Simulation summary

According to DFT-PBE, trigonal WTiSe2Te2 [P3m1, no. 156] has a density of electronic states g(E) within roughly 0.2 eV on either side of the Fermi level of 0.391 states/eV per atom. According to DFT (LDA), cubic CsKMoF6 [F-43m, no. 216] (uniaxial [111] strain of +2.4%, laterally clamped) has a density of electronic states g(E) within roughly 0.2 eV on either side of the Fermi level of 0.818 states/eV per atom, a spin polarisation in the vicinity of the Fermi level of 100 %, a largest on-site spin moment of 1.602 Bohr magnetons, an E(ε) − E(0) of 0.192 meV atom⁻¹ and a σ (uniaxial, tension positive) of 0.733 GPa.